Calculated properties

Formula; Space group; Case; Method; Result
ordered CaCl0.4Br1.6; No. 85; -; DFT-PBEsol; "min. optical phonon freq. at Γ (imag. as negative) 36.75 1/cm; average electronic part of the relative permittivity 3.842; n_avg (long-wavelength limit, mean over directions) 1.960; birefringence (ne − no) -0.028"
Si8Ti5V3; No. 65; uniaxially strained by +1% along [001]; DFT (LDA); DOS within ~0.4 eV of EF 0.724 states/eV per atom